Computed values

compound	space group	case	theory	remark	result
reaction cyclo[CCCHCHCH]* → CCHCHCHC* on Mo/Si-terminated tetragonal MoSi2(110)	-	-	rev-vdW-DF2	not checked against measurements	ΔEr (each adsorbed species calculated separately) 0.48 eV
the reaction CHNH2* → NH2* + CH* on Si-terminated HfSi(210) (axes b < c < a)	-	-	harmonic transition-state theory on RPBE//rev-vdW-DF2	-	log10 k_fwd (s⁻¹) at 200 °C 5.3; log10 k_fwd (s⁻¹) at 300 °C 6.8; log10 k_fwd (s⁻¹) at 400 °C 7.8; log10 of the reverse reaction rate per site in s⁻¹ at unit coverages and 300 °C 3.6
single gas-phase pair of neutral Kr and Rh atoms	-	ΔE = E_pair − ΣE_atom, lowest electronic state identified	scalar-relativistic PBE0	not checked against measurements	two-body interaction energy at 1.3 Å separation 48.07 eV; two-body interaction energy at 1.4 Å separation 31.10 eV; two-body interaction energy at 1.5 Å separation 20.14 eV; two-body interaction energy at 1.6 Å separation 13.00 eV; two-body interaction energy at 1.8 Å separation 5.080 eV; two-body interaction energy at 2 Å separation 1.740 eV
Cu(111) slab, initially bare, with Cl surface coverage of 18.2 atoms per square nanometre	-	reaction HCl(g) → Cl(surface) + 1/2 H2(g), surface unit cell of 0.66 nm²	rev-vdW-DF2//r2SCAN+rVV10	r2SCAN+rVV10 missed its lab check; a rebuilt layer, which a real surface needn't reach; r2SCAN+rVV10's magnetism here may be an artefact	ΔEr averaged over coverage from 0 to this value -0.44 eV
Co replacing Si at a (110) twin boundary in NiSi (MnP-type)	-	boundary loaded with 1.47 solute atoms per nm²	r2SCAN + Landauer transport	this method missed its lab check on pure metals' clean boundaries; the functionals differ widely on the added resistance; what a magnetic solute adds depends strongly on the functional; may not be converged	spin-up specific resistance 2.52 fΩ m²; RA_↓ 2.67 fΩ m²
a free-standing (11-20) film of 10 cation layers cut from wurtzite (P63mc) ZnO	-	with 4 H2O taken up on each face per 29 Å² cell	r2SCAN+rVV10	not checked against measurements	interlayer spacing between cation layers 1 and 2 (numbered from the surface, averaged over both faces) 1.843 angstrom; interlayer spacing between cation layers 2 and 3 (numbered from the surface, averaged over both faces) 1.524 angstrom; interlayer spacing between cation layers 3 and 4 (numbered from the surface, averaged over both faces) 1.661 angstrom; interlayer spacing between cation layers 4 and 5 (numbered from the surface, averaged over both faces) 1.587 angstrom; interlayer spacing between cation layers 5 and 6 (numbered from the surface, averaged over both faces) 1.639 angstrom
amorphous In-Ga-Zn oxide (In:Ga:Zn = 2:1:3)	-	Zn atom (bonded to 4 O; 3.68 Å from the defect) at interstitial H (charge -1; as a hydroxyl; nearest metals Zn at 2.4 Å, Zn at 2.5 Å, In at 2.6 Å, In at 2.6 Å and In at 2.7 Å)	HSE06 on r2SCAN geometries	such values missed their lab check; a learned potential made the glass; metals trap two of the electrons, and in HSE06 such forms are almost never as stable as charge +1; includes a lasting rearrangement of the glass	⁶⁷Zn NQCC (C_Q) 15.6 MHz
Pd2As	P-62m	r2SCAN lattice parameters and atomic positions	LAK	-	mean Fermi velocity vF 5.05 ×10⁵ m/s
amorphous InGaZnO4	-	O atom (bonded to 3 In at 2.06 to 2.13 Å), defect-free, quenched sample 7	LAK on r2SCAN geometries	such values missed their lab check; a learned potential made the glass; the sign means little, as η is near 1	¹⁷O NMR quadrupolar coupling parameter C_Q 4.33 MHz
hydrogen interstitial (H_i) in a-In-Ga-Zn-O with In:Ga:Zn = 5:1:3	-	simulation cell of 168 atoms, sample ID 6, Fermi level at the conduction band bottom, energies vs. ½H2	HSE06	a learned potential made the glass; not checked against measurements	defect formation energy at the lowest-energy site, q = +1 -1.39 eV; lowest formation energy over sites at charge -1, considering only hydride configurations at -1 1.04 eV; defect formation energy at the lowest-energy site (q = -1, OH beside two trapped electrons) 0.33 eV
clean Si(001)-2×1	-	band of the scissor of PH2 bonded to Si (one mode per cell) at the reacting site after the step PH3(g) → PH2* + H* (at the two atoms of one dimer (bare Si and bare C)), 2.4 nm² cell	PBEsol	the product may have lower forms	band position (harmonic approximation) 1023 cm⁻¹
4H polytype of SiC (P6₃mc) with gallium substituted for 2.78% of its silicon atoms (1.3×10²¹ dopants per cm³)	-	neutral impurity under periodic boundary conditions, hexagonal-layer site surrounded by 4 C, site-symmetry group 3m, cell held at the undoped r2SCAN lattice, without spin-orbit coupling	r2SCAN	not checked against measurements; another form is close in energy, and other methods may prefer it	hole Fermi energy (Ev − EF) with the acceptors replaced by host atoms and their holes compensated by jellium 0.196 eV
reaction Al(CH3CH(CH2)CH3)3I* → Al(CH3CH(CH2)CH3)2I* + CH3CH(CH2)CH3* on Al-terminated θ-CuAl2(001)	-	-	harmonic transition-state theory on r2SCAN+rVV10//rev-vdW-DF2	the same calculation in rev-vdW-DF2 missed its lab check on barriers; only an estimate, as no saddle converged	log10 k_fwd (s⁻¹) at 200 °C 8.7; log10 k_fwd (s⁻¹) at 300 °C 9.4; log10 k_fwd (s⁻¹) at 400 °C 10.0; log10 of the reverse reaction rate per site in s⁻¹ at unit coverages and 300 °C 4.4
ordered Sc0.125Al0.875N	Cm	As_N, alloy with ordered site occupancy, 2a crystallographic site with 4 adjacent aluminum atoms, 1.94 Å away on average	r2SCAN with HSE06 band edges	an unsure finite-size correction; may be too deep; the carriers may be the host's own; a charge may not be stable; the host's gap may be too narrow	E(2+/6+) - E_VBM 0.49 eV; E_CBM - E(2+/6+) 4.86 eV
a free-standing (011) film of 5 cation layers cut from polar orthorhombic (Pca21) ZrO2	-	polar axis c, bare	r2SCAN+rVV10	not checked against measurements; includes the effect of the field from its faces' net charge; it may have no barrier to the lower form; only metastable	surface excess stress per side of the slab, parallel to the 5.27 Å cell axis (negative if compressive) -0.39 N/m; surface excess stress per side of the slab, at right angles to the 5.27 Å cell axis (negative if compressive) 3.35 N/m; magnitude of the shear component of the excess stress per face along the 5.27 Å axis 1.41 N/m
brookite TiO2 with 1 Al for Ti and 1 F for O in 16 formula units	-	lowest arrangement found, stress-free	PBEsol	the same calculation in r2SCAN+rVV10 missed its lab check; these methods wrongly put other TiO2 phases below rutile; the brookite cell's phonons weren't tested	total-energy difference (this phase minus rutile) -34.2 meV per formula unit
Ti2AlN	P63/mmc	vacancy-mediated migration of copper, substitutional on the Al site, paired with V_Al	RPBE on r2SCAN geometries	not checked against measurements	impurity–vacancy binding energy (positive if attractive) -0.06 eV
one Cr atom on free-standing monolayer GaS with one S vacancy in the upper face	-	where it lands from above, in a periodic sheet of 63 atoms	HSE06+rVV10 on r2SCAN+rVV10 geometries	-	HOMO energy relative to the vacuum level on the atom's side -5.34 eV; lowest unoccupied molecular orbital (LUMO) energy with respect to the vacuum on the atom's side of the sheet -3.78 eV
gaseous Cu(C5H2F7N2)2 (C5H2F7N2 has SMILES N=C(C(F)=C([NH-])C(F)(F)F)C(F)(F)F)	-	from the crystal with space group P-1, 4 formula units per primitive cell	r2SCAN on an unrelaxed geometry taken from a crystal	-	energy of the S = 3/2 state relative to the S = 1/2 state 187 kJ/mol
substitutional Hf on an In site with added H near the amorphous HfO2/amorphous In3GaZn2O8 interface	-	distance from interface 1 into the amorphous In3GaZn2O8: 3.1 Å	HSE06	one site in one model; shallow levels aren't counted	stable charge state q for any EF in the a-In3GaZn2O8 gap 2 e
polar orthorhombic (Pca21) ZrO2 with Ba on 3.12% of the cation sites and compensating vacancies on 1.56% of the O sites	-	(001) film with εxx = εyy = +2% in the film plane, one Zr31BaO63 SQS supercell, homogeneous reversal, former spacer layers carrying the polarization afterwards and former polar layers acting as spacers	r2SCAN+rVV10	not checked against measurements	polarisation switching barrier 24.4 meV per formula unit; energy difference between the reversed and initial states at fixed dopant positions 19.1 meV per formula unit; ½ΔP on switching, c-axis component 40.7 μC/cm2
near-interface arsenic dangling bond (backed by two gallium atoms and one aluminum atom) in a stack of Al2O3 on arsenic-terminated GaAs(001)	-	1.0 Å into the GaAs from interface 2, the lower As-terminated (001) face of GaAs against Al2O3, total charge 0, reaction: As-H → bare As + H in a nearby bond	HSE06 + transition-state theory with a kT/h prefactor	one path at one site in one model; the bonds that change differ from those named; the products have a lower arrangement; not checked against measurements	log10 k_−1 (k_−1 in s⁻¹, reverse step, ZPE-corrected) at 125 °C 7.4; log10 k_−1 (k_−1 in s⁻¹, reverse step, ZPE-corrected) at 400 °C 9.9
Sr+Sn co-substituted rocksalt AlN (cation-site fractions: 4.17% Sr, 4.17% Sn)	-	stress-free, Al44Sr2Sn2N48 SQS supercell, one configuration	r2SCAN	the same calculation in r2SCAN+rVV10 missed its lab check	E − Ewz 445.9 meV per formula unit
SiCl3(a) → SiCl2(a) + Cl(a) on the W(110) facet	-	-	rev-vdW-DF2	-	r(Si···Cl) of the scissile bond in the transition structure 2.35 angstrom; magnitude of the imaginary frequency at the transition state in the rigid-slab approximation 54 cm⁻¹; Bader charge on the adsorbate in the transition state (net) -0.65 e; zero-point energy contribution to the forward activation barrier -0.01 eV